Simulation summary

crystal & theory & remark & log base 10 of the solute diffusivity in square centimeters per second \\
\hline
Tl in the Cu matrix at +1.4 GPa and a temperature of 425 °C & PBEsol barriers and modes in the five-frequency model & positive pressure is hydrostatic tension & -14.35 \\
Sb-doped Ag (dilute limit, 300 °C) & PBEsol barriers and modes in the five-frequency model & - & -15.70 \\